Simulation summary

When [Sc(C2H5O7P2)(H2O)4] = [Sc(C2H5O7P2)(OH)(H2O)3]⁻ + H⁺ in aqueous solution (ligand, in any protonation state: 1-hydroxyethane-1,1-diphosphonate) is calculated with ωB97M-V/C-PCM//B3LYP-D4 with no outer waters and a literature proton hydration energy (remark: the same calculation in ωB97M-V/SMD missed its lab check), the pKa at 25 °C is 2.5.

We ran ωB97M-V/SMD//B3LYP-D4 with no outer waters and a literature proton hydration energy on the aqueous equilibrium [Cu(C10H13N2O8)(H2O)]²⁻ ⇌ [Cu(C10H12N2O8)(H2O)]³⁻ + H⁺ (ligand, in any protonation state: ethylenediaminetetraacetate) (remark: this method missed its lab check; the method's mean absolute error on like measurements is 4.1 log units) and found that its pKa at 25 °C is 8.8 and its standard Gibbs energy of reaction at 25 °C is 50.5 kJ/mol.

When the dissociation of [La(HO2)2(H2O)5]⁺ into [La(HO2)2(OH)(H2O)3], H2O and H⁺ in water (ligand, in any protonation state: peroxide) is calculated with r²SCAN-D4/SMD//B3LYP-D4 with 12 explicit outer waters (remark: the same calculation in ωB97M-V/SMD missed its lab check; the method's mean absolute error on like measurements is 2.6 log units), the pKa at 25 °C is 10.2.

When the dissociation of [Sn(C2HO4)(H2O)3]⁺ into [Sn(C2O4)(H2O)2], H2O and H⁺ in water (ligand, in any protonation state: oxalate) is calculated with ωB97M-V/SMD//B3LYP-D4 with no outer waters and a literature proton hydration energy (remark: this method missed its lab check; the method's mean absolute error on like measurements is 4.1 log units), the pKa at 25 °C is -7.0 and the standard Gibbs energy of reaction at 25 °C is -40.0 kJ/mol.

We ran PBE0-D3(BJ)/SMD//B3LYP-D4 with 12 explicit outer waters on the ionization equilibrium [Fe(C6H5O7)(H2O)3]⁻ ⇌ H⁺ + [Fe(C6H5O7)(OH)(H2O)2]²⁻ in water (ligand, in any protonation state: citrate) (remark: the same calculation in ωB97M-V/SMD missed its lab check; the method's mean absolute error on like measurements is 2.2 log units) and found that its pKa at 25 °C is 9.9.

We ran LC-ωPBE-D3(BJ)/SMD//B3LYP-D4 with no outer waters and a literature proton hydration energy on the dissociation of [Sn(HSO4)(H2O)4]⁺ into [Sn(SO4)(H2O)3], H2O and H⁺ in water (ligand, in any protonation state: sulfate) (remark: the same calculation in ωB97M-V/SMD missed its lab check; the method's mean absolute error on like measurements is 4.1 log units) and found that its pKa at 25 °C is -6.8.

We ran ωB97M-V/C-PCM//B3LYP-D4 with no outer waters and a literature proton hydration energy on the dissociation of [Ga(CH3N5)2(OH)2(H2O)2]⁺ into [Ga(CH2N5)(CH3N5)(OH)2(H2O)], H2O and H⁺ in water (ligand, in any protonation state: 5-aminotetrazolate) (remark: the same calculation in ωB97M-V/SMD missed its lab check) and found that its pKa at 25 °C is 1.1.

We ran PBE0-D3(BJ)/SMD//B3LYP-D4 with 12 explicit outer waters on the aqueous equilibrium [Zn(C10H12N2O8)]²⁻ + H2O ⇌ [Zn(C10H12N2O8)(OH)]³⁻ + H⁺ (ligand, in any protonation state: ethylenediaminetetraacetate) (remark: the same calculation in ωB97M-V/SMD missed its lab check; the method's mean absolute error on like measurements is 2.2 log units) and found that its pKa at 25 °C is 12.6.

When [Pt(SO4)(H2O)3] = [Pt(SO4)(OH)(H2O)2]⁻ + H⁺ in aqueous solution (ligand, in any protonation state: sulfate) is calculated with ωB97M-V/SMD//B3LYP-D4 with no outer waters and a literature proton hydration energy (remark: this method missed its lab check; the method's mean absolute error on like measurements is 4.1 log units), the pKa at 25 °C is 1.3 and the standard Gibbs energy of reaction at 25 °C is 7.5 kJ/mol.

We ran DLPNO-CCSD(T)/CBS//B3LYP-D4 plus ωB97M-V/SMD solvation with no outer waters and a literature proton hydration energy on the proton dissociation step [Au(NO3)(H2O)3]^2+ <=> [Au(NO3)(OH)(H2O)2]^+ + H^+ in water (ligand, in any protonation state: nitrate) (remark: the same calculation in ωB97M-V/SMD missed its lab check; the method's mean absolute error on like measurements is 4.4 log units) and found that its pKa at 25 °C is -15.3.

When the proton dissociation step [Pd(C2H8N2)(H2O)2]^2+ <=> [Pd(C2H8N2)(OH)(H2O)]^+ + H^+ in water (ligand, in any protonation state: ethylenediamine) is calculated with PBE0-D3(BJ)/SMD//B3LYP-D4 with 12 explicit outer waters (remark: the same calculation in ωB97M-V/SMD missed its lab check; the method's mean absolute error on like measurements is 2.2 log units; a structure keeps a stray imaginary mode), the pKa at 25 °C is 3.3.

We ran LC-ωPBE-D3(BJ)/SMD//B3LYP-D4 with no outer waters and a literature proton hydration energy on the aqueous equilibrium [Zr(C2O4)2(H2O)4] ⇌ [Zr(C2O4)2(OH)(H2O)3]⁻ + H⁺ (ligand, in any protonation state: oxalate) (remark: the same calculation in ωB97M-V/SMD missed its lab check; the method's mean absolute error on like measurements is 4.1 log units) and found that its pKa at 25 °C is 2.5.

When the proton dissociation step [Y(C2H4NO2)(H2O)6]^2+ <=> [Y(C2H4NO2)(OH)(H2O)5]^+ + H^+ in water (ligand, in any protonation state: glycinate) is calculated with DLPNO-CCSD(T)/CBS//B3LYP-D4 plus ωB97M-V/SMD solvation with no outer waters and a literature proton hydration energy (remark: the same calculation in ωB97M-V/SMD missed its lab check; the method's mean absolute error on like measurements is 4.4 log units), the pKa at 25 °C is 9.4.

When [Cd(C2H6O7P2)(H2O)4] = [Cd(C2H5O7P2)(H2O)4]⁻ + H⁺ in aqueous solution (ligand, in any protonation state: 1-hydroxyethane-1,1-diphosphonate) is calculated with ωB97M-V/SMD//B3LYP-D4 with no outer waters and a literature proton hydration energy (remark: this method missed its lab check; the method's mean absolute error on like measurements is 4.1 log units), the pKa at 25 °C is 5.3 and the standard Gibbs energy of reaction at 25 °C is 30.4 kJ/mol.

When the dissociation of [Zn(CH2N5)(H2O)5]⁺ into [Zn(CH2N5)(OH)(H2O)3], H2O and H⁺ in water (ligand, in any protonation state: 5-aminotetrazolate) is calculated with r²SCAN-D4/SMD//B3LYP-D4 with no outer waters and a literature proton hydration energy (remark: the same calculation in ωB97M-V/SMD missed its lab check; the method's mean absolute error on like measurements is 4.0 log units), the pKa at 25 °C is 8.7.

We ran PBE0-D3(BJ)/SMD//B3LYP-D4 with 12 explicit outer waters on the ionization equilibrium [Ru(C10H12N2O8)(H2O)]⁻ ⇌ H⁺ + [Ru(C10H12N2O8)(OH)]²⁻ in water (ligand, in any protonation state: ethylenediaminetetraacetate) (remark: the same calculation in ωB97M-V/SMD missed its lab check; the method's mean absolute error on like measurements is 2.2 log units; a structure keeps a stray imaginary mode) and found that its pKa at 25 °C is 7.4.